1. Zr3Sb4 (space group I4/mmm), Si substituting for Sb (next to 4 Sb and 6 Zr), 25% Si: r²SCAN unit-cell edge length a 3.777 Å, cell parameter along the c axis 21.77 Å, average bond length at the dopant site (10 nearest neighbors) 3.073 Å, volumetric strain based on volume per atom -6.918 %
2. Rb4SSe (space group P4/mmm): HSE06 unit-cell edge length a 5.600 Å, cell parameter along the c axis 7.934 Å, density 3.023 g/cm³, average nearest-neighbor distance 3.411 Å, separation of the closest pair of atoms 3.401 Å
3. Y3ScO6 (space group R-3), Bi substituting for Y, 1 in 12: HSE06 unit-cell edge length a 9.452 Å, cell parameter along the c axis 10.97 Å, average bond length at the dopant site (6 nearest neighbors) 2.363 Å, volumetric strain based on volume per atom 0.888 %
4. potassium zirconium tantalum oxide (K3ZrTa2O9) (space group P-3m1, no. 164): r²SCAN unit-cell edge length a 5.734 Å, cell parameter along the c axis 7.029 Å
5. CaGa2As2O7 (space group R32, no. 155): r²SCAN unit-cell edge length a 5.174 Å, cell parameter along the c axis 23.59 Å
6. BiIn2SbTe6, two-dimensional crystal: r²SCAN unit-cell edge length a 4.326 Å, b 7.452 Å, height difference Δz between the highest and lowest atoms 7.188 Å
7. hafnium copper germanide (Hf2CuGe) (space group P2_1/m, no. 11): r²SCAN unit-cell edge length a 5.326 Å, b 3.740 Å, cell parameter along the c axis 7.566 Å, density 11.61 g/cm³, average nearest-neighbor distance 2.573 Å, β angle of the conventional unit cell 110.6 degrees
8. kesterite copper zinc tin sulphide, Bi_Sn defect, 1 out of 5: r²SCAN unit-cell edge length a 5.435 Å, cell parameter along the c axis 10.88 Å, average bond length at the dopant site (4 nearest neighbors) 2.647 Å, volumetric strain based on volume per atom 1.313 %
9. Ba3VO6 (space group Cmc21), Cs substituting for Ba (7-fold site), 16.7% Cs: r²SCAN unit-cell edge length a 10.89 Å, b 13.96 Å, cell parameter along the c axis 5.397 Å, average bond length at the dopant site (7 nearest neighbors) 3.220 Å, volumetric strain based on volume per atom 3.838 %
10. Fe-Co-Pd compound Fe2CoPd (space group P4/mmm, no. 123), Pt_Pd defect (site 1 of 2), doped with 8.33% platinum: PBEsol unit-cell edge length a 2.714 Å, cell parameter along the c axis 19.75 Å, average bond length at the dopant site (12 nearest neighbors) 2.667 Å, volumetric strain based on volume per atom 0.004 %
11. Mg-Sc-Au compound Mg4Sc5Au (space group P4/mmm, no. 123), Mn_Mg defect (8-fold site), 1 out of 16: r²SCAN unit-cell edge length a 3.530 Å, cell parameter along the c axis 17.58 Å, average bond length at the dopant site (8 nearest neighbors) 2.797 Å, volumetric strain based on volume per atom -1.626 %
12. InGaN2 (space group Cm), Zn substituting for In (site 2 of 4), 1 in 8: r²SCAN unit-cell edge length a 22.39 Å, b 3.318 Å, cell parameter along the c axis 5.855 Å, average bond length at the dopant site (4 nearest neighbors) 2.052 Å, volumetric strain based on volume per atom -1.600 %